{"compound": "otherwise H-covered Si(001) with a (2×1) reconstruction", "system": "reaction H2O(g) → OH* + H* (dissociative adsorption) at the two atoms of one dimer (bare Ge and bare Ge), 2.36 nm² cell", "method": "HSE06-D3(BJ)//r2SCAN+rVV10", "remark": "not checked against measurements", "adsorption energy prior to reaction, negative for binding [eV]": -0.58, "ΔE_rxn from the separated reactants to the product [eV]": -1.39}
{"compound": "amorphous oxide of In and Ga in the atomic ratio 3:1", "system": "O atom (bonded to 4 In; 2.64 Å from the defect) at interstitial H (charge -1; as H on metal; nearest metals In at 1.9 Å, In at 2.0 Å, In at 3.2 Å, In at 3.4 Å and In at 3.5 Å)", "method": "HSE06 on r2SCAN geometries", "remark": "such values missed their lab check; a learned potential made the glass; usually not the lowest form at this charge", "¹⁷O NMR quadrupolar coupling parameter C_Q [MHz]": 2.54}